Task: estimate the r2SCAN result for Hf3Rh2PdAl3 (space group P-62m) (-3% biaxial strain in the (0001) plane, other dimensions held) (remark: doubtful).
Answer: E_strained − E_unstrained 36.72 meV/atom